HSE06-D3//r2SCAN+rVV10 gives SO2 on α-cristobalite SiO2(101) with 2.4 trimethylsiloxy and 2.4 OH groups per nm² (associative (non-dissociative) adsorption at 0.61 nm⁻²) (remark: not checked against measurements; distant slab atoms move, so it may depend on the cell's size; one of several forms of this termination; at best metastable, as a reacted form is lower in r2SCAN+rVV10) an adsorption energy (negative if bound) of -0.56 eV.

HSE06-D3//r2SCAN+rVV10 gives acetylacetone (enol) adsorbed on fluorinated monoclinic HfO2(-111), with 18.3 F per nm² (associative (non-dissociative) adsorption at 0.76 nm⁻²) (remark: not checked against measurements; the surface is metastable, as it has a lower form; a bond of the surface opens) an adsorption energy (negative if bound) of -1.57 eV.

rev-vdW-DF2//r2SCAN+rVV10 gives atomic H adsorbed on Si(110), with one H on each top Si atom (surface coverage 0.80 /nm²) (remark: not checked against measurements; at best metastable, as a reacted form is lower in r2SCAN+rVV10; a bond of the surface opens) an adsorption energy (negative if bound) of -1.05 eV and an adsorption energy using one-half the total energy of free H2 as the zero of 1.38 eV.

RPBE-D3//r2SCAN+rVV10 gives NH2 adsorbed on the clean β-Si3N4(0001) surface (associative (non-dissociative) adsorption at 0.67 nm⁻²) (remark: not checked against measurements; the surface is metastable, as it has a lower form) an adsorption energy (negative if bound) of -3.20 eV.